crystal & system & theory & remark & result \\
\hline
F atom transfer from adsorbed SiF$_{2}$N(CH$_{3}$)$_{2}$ to the Si-terminated Mo$_{5}$Si$_{3}$(110) surface, leaving SiFN(CH$_{3}$)$_{2}$* & - & harmonic transition-state theory on rev-vdW-DF2 & this method missed its lab check on barriers & log10(k$_{f}$/s⁻¹) at 200 °C 5.3; log10(k$_{f}$/s⁻¹) at 300 °C 6.9; log10(k$_{f}$/s⁻¹) at 400 °C 8.0; log₁₀(k_−1/s⁻¹), reverse step, per site with θ = 1 for each reacting adsorbate, T = 300 °C 8.9 \\
SiI$_{2}$CH$_{2}$CHCH$_{2}$(a) → SiICH$_{2}$CHCH$_{2}$(a) + I(a) on CoSi$_{2}$(110)-Co/Si & - & harmonic transition-state theory on optB88-vdW//rev-vdW-DF2 & the same calculation in rev-vdW-DF2 missed its lab check on barriers & log10(k$_{f}$/s⁻¹) at 200 °C 11.9; log10(k$_{f}$/s⁻¹) at 300 °C 12.0; log10(k$_{f}$/s⁻¹) at 400 °C 12.1 \\
Al(CH$_{2}$CHCH$_{2}$)I* → AlI* + CH$_{2}$CHCH$_{2}$* on Al-terminated Ni$_{2}$Al$_{3}$(10$\bar{1}$1) & - & harmonic transition-state theory on rev-vdW-DF2 & this method missed its lab check on barriers & log10(k$_{f}$/s⁻¹) at 200 °C 5.0; log10(k$_{f}$/s⁻¹) at 300 °C 6.5; log10(k$_{f}$/s⁻¹) at 400 °C 7.6; log₁₀(k_−1/s⁻¹), reverse step, per site with θ = 1 for each reacting adsorbate, T = 300 °C 4.5 \\
reaction SiH3CH3* → CH3* + SiH3* on Ru/Si-terminated CsCl-type RuSi(110) precovered with 2.1 tmm per nm² & 0.97 nm² cell, tmm: trimethylenemethane & harmonic transition-state theory on r2SCAN+rVV10//rev-vdW-DF2 & the same calculation in rev-vdW-DF2 missed its lab check on clean surfaces' barriers; it may split as it lands; the surface itself rearranges & log10(k$_{f}$/s⁻¹) at 200 °C -10.2; log10(k$_{f}$/s⁻¹) at 300 °C -6.2; log10(k$_{f}$/s⁻¹) at 400 °C -3.4 \\
reaction TiCpCl3* → TiCpCl2* + Cl* on Si-terminated C54-TiSi2(111) precovered with 8.8 Cl per nm² & in-plane cell area 1.36 nm² & harmonic transition-state theory on optB88-vdW//rev-vdW-DF2 & the same calculation in rev-vdW-DF2 missed its lab check on clean surfaces' barriers; the surface itself rearranges; the layer rearranges into a lower form than its reference; the layer has a lower arrangement that the search missed; counts from the reactant's rearranged layer; the top may be too high, as its layer is in a higher form than the reactant's; the search may have missed a lower arrangement of the layer; may include a further rebuilding of the surface; no saddle, and the path may rise further; may be too fast, as any rise to the separated fragments isn't counted & log10(k$_{f}$/s⁻¹) at 200 °C -11.0; log10(k$_{f}$/s⁻¹) at 300 °C -7.1; log10(k$_{f}$/s⁻¹) at 400 °C -4.3 \\
reaction Cu(acac)2* → Cu(CH3C(O)CHC(CH2)O)(acac)* + H* on Al-terminated θ-CuAl2(001) & acac: acetylacetonate & harmonic transition-state theory on r2SCAN+rVV10//rev-vdW-DF2 & the same calculation in rev-vdW-DF2 missed its lab check on barriers; the surface itself rearranges; it probably has a faster way to split & log10(k$_{f}$/s⁻¹) at 200 °C 0.3; log10(k$_{f}$/s⁻¹) at 300 °C 2.6; log10(k$_{f}$/s⁻¹) at 400 °C 4.2 \\
the reaction NH3* + F* → NH2* + HF* on Ru(0001) precovered with 13.8 O per nm² & 1.02 nm² cell & harmonic transition-state theory on r2SCAN+rVV10//rev-vdW-DF2 & the same calculation in rev-vdW-DF2 missed its lab check on clean surfaces' barriers; the layer rearranges into a higher form than its reference, and a lower one may exist & lg(k$_{f}$/s⁻¹) at 200 °C, site-normalised, unit coverages 7.1; lg(k$_{f}$/s⁻¹) at 300 °C, site-normalised, unit coverages 8.0; lg(k$_{f}$/s⁻¹) at 400 °C, site-normalised, unit coverages 8.7; log₁₀(k_−1/s⁻¹), reverse step, per site with θ = 1 for each reacting adsorbate, T = 300 °C 5.8 \\
N$_{2}$O* decomposition to NO* + N* over Rh(111) in the presence of coadsorbed ethylcyclopentadienyl (EtCp) at 1.9 nm⁻² & in-plane cell area 1.57 nm² & harmonic transition-state theory on optB88-vdW//rev-vdW-DF2 & the same calculation in rev-vdW-DF2 missed its lab check on clean surfaces' barriers & log10(k$_{f}$/s⁻¹) at 200 °C 7.5; log10(k$_{f}$/s⁻¹) at 300 °C 8.4; log10(k$_{f}$/s⁻¹) at 400 °C 9.1; log₁₀(k_−1/s⁻¹), reverse step, per site with θ = 1 for each reacting adsorbate, T = 300 °C -5.2; log10 of the reactive sticking coefficient at 300 °C, neglecting site blocking by the layer -0.1 \\
reaction Al(C2H5)(hfac)* → Al(hfac)* + C2H5* on Al/Cu-terminated η2-CuAl(001) (axes b < c < a) & hfac: hexafluoroacetylacetonate & harmonic transition-state theory on RPBE//rev-vdW-DF2 & - & log10(k$_{f}$/s⁻¹) at 200 °C -5.5; log10(k$_{f}$/s⁻¹) at 300 °C -2.3; log10(k$_{f}$/s⁻¹) at 400 °C -0.1; log₁₀(k_−1/s⁻¹), reverse step, per site with θ = 1 for each reacting adsorbate, T = 300 °C 2.9 \\
H-transfer step from adsorbed CH$_{2}$CHCHCH$_{2}$ to the Ir(100) surface, CH$_{2}$CHCHCH$_{2}$* → CH$_{2}$CHCHCH* + H* & - & harmonic transition-state theory on rev-vdW-DF2 & this method missed its lab check on barriers & log10(k$_{f}$/s⁻¹) at 200 °C 9.9; log10(k$_{f}$/s⁻¹) at 300 °C 10.4; log10(k$_{f}$/s⁻¹) at 400 °C 10.7; log₁₀(k_−1/s⁻¹), reverse step, per site with θ = 1 for each reacting adsorbate, T = 300 °C 7.0; log10 of the reactive sticking probability at 300 °C 0.0 \\
the reaction Al(CH3)2Cl* → Al(CH3)2* + Cl* on Al-terminated RuAl(100) precovered with 1.9 PF3 per nm² & 1.07 nm² cell & harmonic transition-state theory on optB88-vdW//rev-vdW-DF2 & the same calculation in rev-vdW-DF2 missed its lab check on clean surfaces' barriers; an adsorbed state may be short-lived; may be too fast, as any rise to the separated fragments isn't counted & log10(k$_{f}$/s⁻¹) at 200 °C 8.5; log10(k$_{f}$/s⁻¹) at 300 °C 9.3; log10(k$_{f}$/s⁻¹) at 400 °C 9.9 \\
CH$_{3}$CH$_{2}$CH$_{2}$* → CH$_{3}$CH$_{2}$CH* + H* over the clean Al-terminated D023-ZrAl$_{3}$(110) surface & - & harmonic transition-state theory on rev-vdW-DF2 & this method missed its lab check on barriers & log10(k$_{f}$/s⁻¹) at 200 °C 0.6; log10(k$_{f}$/s⁻¹) at 300 °C 2.7; log10(k$_{f}$/s⁻¹) at 400 °C 4.2; log₁₀(k_−1/s⁻¹), reverse step, per site with θ = 1 for each reacting adsorbate, T = 300 °C 0.9 \\
elementary step NbBr$_{5}$(ads) + Si(ads) → NbBr$_{4}$(ads) + SiBr(ads) on Si-terminated NbSi$_{2}$(10$\bar{1}$2) at a precoverage of 13.7 Si nm⁻² & in-plane cell area 1.53 nm² & harmonic transition-state theory on RPBE//rev-vdW-DF2 & the surface itself rearranges; the layer has a lower arrangement that the search missed; may be too fast, as any rise to the separated fragments isn't counted & lg(k$_{f}$/s⁻¹) at 200 °C, site-normalised, unit coverages 7.9; lg(k$_{f}$/s⁻¹) at 300 °C, site-normalised, unit coverages 8.8; lg(k$_{f}$/s⁻¹) at 400 °C, site-normalised, unit coverages 9.5 \\
decomposition of chemisorbed or physisorbed SiFI₂ to surface-bound SiI₂ and F on Si/Ti-terminated Ti₅Si₃(0001) & - & harmonic transition-state theory on r2SCAN+rVV10//rev-vdW-DF2 & the same calculation in rev-vdW-DF2 missed its lab check on barriers; run without spin, with rev-vdW-DF2's change with spin added; the program warned about an electronic state; the saddle has no imaginary mode on a rigid slab; the barrier may be too low, as DFT didn't follow the whole path & log10(k$_{f}$/s⁻¹) at 200 °C 4.1; log10(k$_{f}$/s⁻¹) at 300 °C 5.6; log10(k$_{f}$/s⁻¹) at 400 °C 6.7; log₁₀(k_−1/s⁻¹), reverse step, per site with θ = 1 for each reacting adsorbate, T = 300 °C -5.2 \\
H atom transfer from adsorbed CH$_{3}$CH$_{2}$CH$_{2}$ to the Al-terminated NiAl(100) surface, leaving CH$_{3}$CHCH$_{2}$* & - & harmonic transition-state theory on optB88-vdW//rev-vdW-DF2 & the same calculation in rev-vdW-DF2 missed its lab check on barriers; the barrier may be too low, as DFT didn't follow the whole path & log10(k$_{f}$/s⁻¹) at 200 °C 4.6; log10(k$_{f}$/s⁻¹) at 300 °C 6.1; log10(k$_{f}$/s⁻¹) at 400 °C 7.2; log₁₀(k_−1/s⁻¹), reverse step, per site with θ = 1 for each reacting adsorbate, T = 300 °C 1.7 \\
Mo(N(CH$_{3}$)$_{2}$)4(a) → Mo(N(CH$_{3}$)$_{2}$)3(a) + N(CH$_{3}$)$_{2}$(a) on Mo(321) at an Al precoverage of 5.4 nm⁻² & in-plane cell area 1.67 nm² & harmonic transition-state theory on RPBE//rev-vdW-DF2 & may be too fast, as any rise to the separated fragments isn't counted; the reactant is unbound in this method, so this means little & log10(k$_{f}$/s⁻¹) at 200 °C 13.0; log10(k$_{f}$/s⁻¹) at 300 °C 13.1; log10(k$_{f}$/s⁻¹) at 400 °C 13.1 \\
reaction SiHOC(CH$_{3}$)(CHC(CH$_{3}$)(O))* → SiOC(CH$_{3}$)(CHC(CH$_{3}$)(O))* + H* on Sc/Si-terminated ScSi(010) (axes c < a < b) & - & harmonic transition-state theory on r2SCAN+rVV10//rev-vdW-DF2 & the same calculation in rev-vdW-DF2 missed its lab check on barriers; the barrier may be too low, as DFT didn't follow the whole path & log10(k$_{f}$/s⁻¹) at 200 °C 4.7; log10(k$_{f}$/s⁻¹) at 300 °C 6.3; log10(k$_{f}$/s⁻¹) at 400 °C 7.3; log₁₀(k_−1/s⁻¹), reverse step, per site with θ = 1 for each reacting adsorbate, T = 300 °C 6.0 \\
cleavage of Si$_{2}$H$_{6}$* to 2 SiH$_{3}$* on Si-terminated Mo$_{3}$Si(110) at 3.7 N(CH$_{3}$)$_{2}$ nm⁻² precoverage & in-plane cell area 1.35 nm² & harmonic transition-state theory on r2SCAN+rVV10//rev-vdW-DF2 & the same calculation in rev-vdW-DF2 missed its lab check on clean surfaces' barriers; the layer rearranges into a higher form than its reference, and a lower one may exist; an adsorbate has partly split; an adsorbed state may be short-lived; the search may have missed a lower arrangement of the layer & log10(k$_{f}$/s⁻¹) at 200 °C 10.0; log10(k$_{f}$/s⁻¹) at 300 °C 10.5; log10(k$_{f}$/s⁻¹) at 400 °C 10.8 \\
SiH$_{3}$N(CH$_{3}$)$_{2}$(ad) → SiH$_{2}$N(CH$_{3}$)$_{2}$(ad) + H(ad) on NiSi(111) (Ni/Si-terminated) with dmap precoverage 1.9 nm⁻² & 1.54 nm² cell, dmap: 1-dimethylamino-2-propoxide & harmonic transition-state theory on RPBE//rev-vdW-DF2 & an adsorbed state may be short-lived; the layer has a lower arrangement that the search missed; may be too fast, as any rise to the separated fragments isn't counted & log10(k$_{f}$/s⁻¹) at 200 °C 9.7; log10(k$_{f}$/s⁻¹) at 300 °C 10.2; log10(k$_{f}$/s⁻¹) at 400 °C 10.6 \\
cyclo[C(O)CH$_{2}$CH$_{2}$CCHCH$_{2}$CH$_{2}$CH]* → cyclo[C(O)CCH$_{2}$CH$_{2}$CHCCH$_{2}$CH$_{2}$]* + H* on Pt(111) & - & harmonic transition-state theory on RPBE//rev-vdW-DF2 & - & log10(k$_{f}$/s⁻¹) at 200 °C 6.9; log10(k$_{f}$/s⁻¹) at 300 °C 8.0; log10(k$_{f}$/s⁻¹) at 400 °C 8.7; log₁₀(k_−1/s⁻¹), reverse step, per site with θ = 1 for each reacting adsorbate, T = 300 °C 7.5 \\
surface step Si$_{2}$H$_{6}$* + Br* → SiH$_{3}$SiH$_{2}$* + HBr* on the Si-terminated (112) surface of tetragonal WSi$_{2}$ with 6.4 pre-adsorbed Br per nm² & in-plane cell area 1.24 nm² & harmonic transition-state theory on RPBE//rev-vdW-DF2 & the surface itself rearranges; the layer rearranges into a higher form than its reference, and a lower one may exist; the layer has a lower arrangement that the search missed & lg(k$_{f}$/s⁻¹) at 200 °C, site-normalised, unit coverages -14.3; lg(k$_{f}$/s⁻¹) at 300 °C, site-normalised, unit coverages -9.7; lg(k$_{f}$/s⁻¹) at 400 °C, site-normalised, unit coverages -6.4 \\
HBr* → Br* + H* on Si-terminated tetragonal MoSi$_{2}$(112) with 6.5 Br/nm² precoverage & in-plane cell area 1.24 nm² & harmonic transition-state theory on rev-vdW-DF2 & this method missed its lab check on clean surfaces' barriers; the surface itself rearranges; the layer has a lower arrangement that the search missed & log10(k$_{f}$/s⁻¹) at 200 °C 9.0; log10(k$_{f}$/s⁻¹) at 300 °C 9.5; log10(k$_{f}$/s⁻¹) at 400 °C 9.8 \\
reaction H$_{2}$O$_{2}$* + Cl* → OOH* + HCl* on the Co(0001) surface & - & harmonic transition-state theory on optB88-vdW//rev-vdW-DF2 & the same calculation in rev-vdW-DF2 missed its lab check on barriers; only an estimate, as no saddle converged; a reactant or product has no intact minimum & lg(k$_{f}$/s⁻¹) at 200 °C, site-normalised, unit coverages 1.8; lg(k$_{f}$/s⁻¹) at 300 °C, site-normalised, unit coverages 3.7; lg(k$_{f}$/s⁻¹) at 400 °C, site-normalised, unit coverages 5.1 \\
the reaction Hf(CH3O)(MeCp)2(CH3)(NH)* → Hf(CH3O)(MeCp)2(NH)* + CH3* on Hf/N-terminated HfN(100) & - & harmonic transition-state theory on optB88-vdW//rev-vdW-DF2 & the same calculation in rev-vdW-DF2 missed its lab check on barriers & log10(k$_{f}$/s⁻¹) at 200 °C 8.6; log10(k$_{f}$/s⁻¹) at 300 °C 9.3; log10(k$_{f}$/s⁻¹) at 400 °C 9.9; log₁₀(k_−1/s⁻¹), reverse step, per site with θ = 1 for each reacting adsorbate, T = 300 °C -0.8 \\